- fluorine substituting for oxygen in amorphous InGaZnO4 with a low density of 5.53 g/cm³, in place of an O atom that was bonded to four In atoms at 2.13, 2.16, 2.22 and 2.34 Å: HISS (remark: a learned potential made the glass; not checked against measurements; one site in one model) energy of the oxygen vacancy filling reaction with half a molecule of F2 (defect charge 0 unfilled and +1 filled, Fermi level at the conduction band minimum, negative if favoured) -4.15 eV, energy of the oxygen vacancy filling reaction with half a molecule of F2 (defect charge +2 unfilled and +1 filled, Fermi level at the conduction band minimum, negative if favoured) -6.01 eV